## Rb2KMnF6 in I4/mmm
r2SCAN+U results
heat of formation: -3.00 eV/atom

## Sr2CoOsO6 in P-1
DFT (r2SCAN) results
calculated density: 6.94 g/cc
energy above the convex hull of competing phases: 14 meV per atom
E_coh: 5.44 eV/atom